{"formula": "HfNbSn", "sg": "I4/mmm", "xc": "rev-vdW-DF2", "N(E) within ~0.2 eV of E_F [states/eV per atom]": 0.562}